intermetallic BaPt₂CuGa₄ in R3̄m was studied in r²SCAN-L (remark: doubtful: it includes the strain energy of another functional's geometry), where its energy of formation equals -0.5 eV/atom.
Within vdW-DF3-opt1, intermetallic MoPt₂ in Immm (remark: doubtful: it includes the strain energy of another functional's geometry) is found to have an energy of formation of -0.4 eV/atom.
intermetallic VW₂Cr₃ in P4/mmm was studied in r²SCAN, where its energy of formation equals 0.1 eV/atom.
intermetallic MgLaAg in P6̄2m was studied in HSE (remark: doubtful: it includes the strain energy of another functional's geometry), where its energy of formation equals -0.3 eV/atom.
lanthanum yttrium tantalum oxide (LaYTa₂O₈) in C2 was studied in GGA-PBEsol, where its energy of formation equals -3.3 eV/atom.
C₁₆N₈H₄₈BrCl₃ in P1 was studied in GGA-PBEsol (remark: doubtful: the cell isn't fully relaxed), where its energy of formation equals -0.3 eV/atom.
intermetallic SrMg₂Zn₂ in I4/mmm was studied in HSE (remark: doubtful: it includes the strain energy of another functional's geometry), where its energy of formation equals -0.1 eV/atom.
Within r²SCAN, cesium potassium sulfide (Cs₅KS₆) in Amm2 is found to have an energy of formation of -1.1 eV/atom.